Simulation summary

compound; symmetry; case; theory; E_vac − EF [eV]
Pt₃Si(010); C2/m; 11.7 Å slab; r2SCAN+SOC; 5.14